First-principles data

Formula	Symmetry	System	Method	Remark	Result
a free-standing (011) film of 6 cation layers cut from polar orthorhombic (Pca21) ZrO2	-	polar axis c, with 1 × (OH⁻ added on the positive face and H⁺ added on the negative face) per 38 Å² cell	r²SCAN+rVV10	not checked against measurements	E_surf (mean of both faces, relative to the crystal and free H2O at 0 K) 1.34 J/m2; E − E_ref (ref.: bulk monoclinic P21/c with isolated H₂O at 0 K) 562.9 meV per cation; total energy of the corresponding bulk phase relative to the bulk m-phase (P21/c) 34.8 meV per cation
low-density a-InGaZnO₄ (ρ = 5.24 g/cm³)	-	nearest metal to an H on metal at an O vacancy holding two H (charge 0)	r²SCAN	such values missed their lab check; a learned potential made the glass; most sites include a lasting rearrangement of the glass	magnitude of the ⁶⁷Zn quadrupole coupling constant C_Q, averaged over 5 sites where the metal is Zn 26.4 MHz; smallest absolute ⁶⁷Zn quadrupole coupling constant C_Q among 5 sites occupied by Zn 16.1 MHz; ⁶⁷Zn NMR quadrupolar coupling magnitude abs(C_Q), highest of 5 Zn sites 34.1 MHz; 1σ scatter of absolute ⁶⁷Zn C_Q values over 5 sites occupied by Zn 7.2 MHz
tetragonal (P42/nmc) HfO2 with Ce on 6.25% of the cation sites	-	clamped to the polar phase's (001) plane at -3% biaxial strain, in its own lowest orientation, one quasi-random Hf30Ce2O64 cell	r²SCAN+rVV10	not checked against measurements	shortest lattice parameter of the pseudocubic cell 4.895 Å; length of the middle pseudocubic axis 5.094 Å; longest cell edge in the pseudocubic setting 5.246 Å
the gas-phase ion-pair formation e⁻ + HfClBr → HfCl⁺ + Br⁻ + e⁻	-	-	ωB97M-V//ωB97X-D3(BJ)	not checked against measurements; spin-contaminated	thermochemical onset at 0 K 8.24 eV
vacancy-compensated Al-doped HfO₂ (monoclinic, P21/c) with 6.25% Al on cation sites and 1.56% vacancies on O sites	-	zero stress, one Hf₃₀Al₂O₆₃ special quasirandom structure (SQS)	DFT-LDA	not checked against measurements	energy above the polar orthorhombic phase (Pca2_1) -46.0 meV per formula unit
α-quartz SiO₂	-	Pt interstitial defect	r²SCAN	-	closest platinum–oxygen distance, charge state +2 2.03 Å; closest platinum–oxygen distance, charge state +1 2.07 Å; closest platinum–oxygen distance, charge state 0 2.01 Å; closest platinum–silicon distance, charge state -2 2.28 Å
gaseous Hf(MeCp)(NMe2)3	-	name: tris(dimethylamido)(methylcyclopentadienyl)hafnium	B2GP-PLYP-D3(BJ)//ωB97X-D3(BJ)	not checked against measurements	vertical ionization energy 7.12 eV; adiabatic ionization energy (AIE) 6.66 eV
threefold-coordinated Si atom (Si_2O≡Si•) near the interface of Al-doped HfO₂/SiO₂ on Si(001)	-	0.5 Å from the bottom SiO₂/Si(001) interface (interface 4), on the Si side	HISS	one site in one model; the same calculation in HSE06 failed its lab check	thermodynamic transition level ε(+1/0) relative to the Si valence band maximum 0.39 eV
non-crystalline In-Ga oxide of metal composition In:Ga = 2:1	-	O atom (bonded to 1 In and 2 Ga; 2.86 Å from the defect) at interstitial H (charge +1; as a hydroxyl; nearest metals Ga at 2.4 Å, In at 2.7 Å, Ga at 2.8 Å, Ga at 3.0 Å and In at 3.2 Å)	HSE06 on r²SCAN geometries	such values missed their lab check; a learned potential made the glass	electric quadrupole coupling constant C_Q of the O-17 nucleus 6.06 MHz
transition state of the gas-phase protolysis RhCp(CO)2 + HI → RhI(CO)2 + CpH	-	reaction path with spin multiplicity 1	ωB97X-D3(BJ)	-	modulus of the imaginary frequency ω‡ 1202 cm^-1; Σq_Hirshfeld (atoms of reactant 1) 0.42 e
gas-phase reaction SiH2(NHtBu)2 + NH3 → SiH(NH2)(NHtBu)2 + H2	-	-	ωB97M(2)//PBE0-D3(BJ)	-	ΔH(298 K) of reaction -55.5 kJ mol⁻¹
zirconium nickel silicide ZrNi₂Si₂	I4/mmm	-	r²SCAN	not checked against measurements	fraction of the Fermi surface area on open sheets 90 %; Sh,closed/SFS (area ratio, closed hole pockets to total Fermi surface) 10 %